orthorhombic RuSbAs (Pmn2₁, orthorhombic) | r2SCAN | electron band mass 0.79 m_0
triclinic C₁₆H₁₈NPS₂ (P-1, triclinic) | r2SCAN+rVV10 | electron band mass 12.00 m_0